1. osmium oxypentafluoride (OsOF5) [Pna2_1]: r2SCAN+rVV10 Curie temperature 3.7 K, mean field temperature 5.2 K, Curie Weiss temperature 5.2 K, magnon bandwidth 4.5 meV, spin wave stiffness 9.1 meV Å², exchange stiffness 0.04 pJ/m
2. Nb2Co5ZnB2 [P4/mbm]: r²SCAN electrons per atom (filled shells, Nb 4d) 4.3, band centre from the Fermi level (filled shells, Nb 4d) -2.97 eV, electrons per atom (filled shells, Co 3d) 7.8, band centre from the Fermi level (filled shells, Co 3d) -2.34 eV, electrons per atom (filled shells, Zn 3d) 9.9, band centre from the Fermi level (filled shells, Zn 3d) -7.15 eV
3. CdUF6 [Fm-3m]: r2SCAN+U sizes of spin moments (with spin-orbit coupling, U) 1.57 μB, net spin moment (with spin-orbit coupling) 1.90 μB per formula unit
4. Ag2GaAl2 [R-3m]: r²SCAN volume 16.6 Å³ per atom